Computed values

We ran r2SCAN meta-GGA on the neutral Va<sub>Ru</sub> defect (site 2 of 2) in Al<sub>4</sub>NiCoRu<sub>2</sub> (space group P4/mmm, no. 123) (cell size N<sub>atoms</sub> = 32) and found that its average nearest-neighbor outward relaxation at the defect site is -0.063 Å and its largest host-atom relaxation distance is 0.063 Å.
When the neutral Va<sub>Ti</sub> defect in ordered Zr<sub>0.5</sub>Ti<sub>0.5</sub>CuSi<sub>2</sub> (space group P4mm, no. 99) (cell size N<sub>atoms</sub> = 32) is calculated with r2SCAN meta-GGA, the average nearest-neighbor outward relaxation at the defect site is -0.051 Å and the largest host-atom relaxation distance is 0.093 Å.
When a neutral Nb vacancy in Nb2CuSn (space group P4/mmm) (32-atom cell) is calculated with r2SCAN meta-GGA, the average nearest-neighbor outward relaxation at the defect site is -0.032 Å and the largest host-atom relaxation distance is 0.083 Å.
When the neutral Va<sub>Mg</sub> defect in half-Heusler CuMgSb (cell size N<sub>atoms</sub> = 24) is calculated with r2SCAN meta-GGA, the average nearest-neighbor outward relaxation at the defect site is -0.061 Å and the largest host-atom relaxation distance is 0.061 Å.
We ran r2SCAN meta-GGA on the neutral Pd<sub>Ta</sub> defect in PdNb<sub>6</sub>Ta (space group I4/mmm, no. 139) (cell size N<sub>atoms</sub> = 32) and found that its average nearest-neighbor outward relaxation at the defect site is 0.007 Å and its largest host-atom relaxation distance is 0.054 Å.
When a neutral As-on-Sc antisite (5-fold site) in Sc10As3Se3 (space group P-62m) (32-atom cell) is calculated with r2SCAN meta-GGA, the average nearest-neighbor outward relaxation at the defect site is 0.079 Å and the largest host-atom relaxation distance is 0.178 Å.
When the neutral Te<sub>S</sub> defect in Ca<sub>3</sub>STe<sub>2</sub> (space group P6<sub>3</sub>/mmc, no. 194) (cell size N<sub>atoms</sub> = 36) is calculated with HSE06 hybrid DFT, the average nearest-neighbor outward relaxation at the defect site is 0.147 Å and the largest host-atom relaxation distance is 0.150 Å.
We ran r2SCAN meta-GGA on the neutral Va<sub>In</sub> defect (site 1 of 3) in GaIn<sub>5</sub>Sb<sub>6</sub> (space group P1, no. 1) (cell size N<sub>atoms</sub> = 36) and found that its average nearest-neighbor outward relaxation at the defect site is -0.395 Å and its largest host-atom relaxation distance is 0.491 Å.
We ran r2SCAN meta-GGA on the neutral Va<sub>Ca</sub> defect in La<sub>2</sub>CaSbN (space group P4/mmm, no. 123) (cell size N<sub>atoms</sub> = 30) and found that its average nearest-neighbor outward relaxation at the defect site is 0.161 Å and its largest host-atom relaxation distance is 0.311 Å.
When the neutral Va<sub>P</sub> defect (site 1 of 6) in ordered NbAs<sub>0.25</sub>P<sub>0.75</sub> (space group Pm, no. 6) (cell size N<sub>atoms</sub> = 32) is calculated with r2SCAN meta-GGA, the average nearest-neighbor outward relaxation at the defect site is 0.026 Å and the largest host-atom relaxation distance is 0.061 Å.
When the neutral Zn<sub>Au</sub> defect in Zn<sub>2</sub>AuRu (space group P4/mmm, no. 123) (cell size N<sub>atoms</sub> = 32) is calculated with r2SCAN meta-GGA, the average nearest-neighbor outward relaxation at the defect site is -0.029 Å and the largest host-atom relaxation distance is 0.078 Å.
When the neutral Va<sub>Ca</sub> defect (17-fold site) in In<sub>8</sub>Mg<sub>3</sub>Ca<sub>3</sub> (space group C2/m, no. 12) (cell size N<sub>atoms</sub> = 28) is calculated with r2SCAN meta-GGA, the average nearest-neighbor outward relaxation at the defect site is -0.022 Å and the largest host-atom relaxation distance is 0.111 Å.
When the neutral Va<sub>Ga</sub> defect (site 1 of 2) in ordered In<sub>0.75</sub>Ga<sub>0.25</sub>As (space group R3m, no. 160) (cell size N<sub>atoms</sub> = 48) is calculated with r2SCAN meta-GGA, the average nearest-neighbor outward relaxation at the defect site is -0.154 Å and the largest host-atom relaxation distance is 0.560 Å.
When the neutral Va<sub>Pt</sub> defect in pyrite PtP<sub>2</sub> (cell size N<sub>atoms</sub> = 24) is calculated with r2SCAN meta-GGA, the average nearest-neighbor outward relaxation at the defect site is -0.053 Å and the largest host-atom relaxation distance is 0.057 Å.
When the neutral Te<sub>Se</sub> defect (site 1 of 3) in ordered NbSe<sub>1.5</sub>Te<sub>0.5</sub> (space group P-6m2, no. 187) (cell size N<sub>atoms</sub> = 36) is calculated with r2SCAN+D3(BJ), the average nearest-neighbor outward relaxation at the defect site is 0.080 Å and the largest host-atom relaxation distance is 0.091 Å.
We ran r2SCAN meta-GGA on the neutral Va<sub>W</sub> defect (site 2 of 2) in WNb<sub>2</sub>TiC<sub>2</sub> (space group Pm, no. 6) (cell size N<sub>atoms</sub> = 24) and found that its average nearest-neighbor outward relaxation at the defect site is 0.056 Å and its largest host-atom relaxation distance is 0.130 Å.